## threefold-coordinated N next to Nb in 2 nm HfO2 on 1.17 nm SiO2 with a +0.2 V dipole
VASP (HSE06 single points, Freysoldt) results
log10 of the threshold drift in mV: -0.896
log10 of the gate leakage in A/cm²: -2.66
log10 of the telegraph noise in µV: 1.95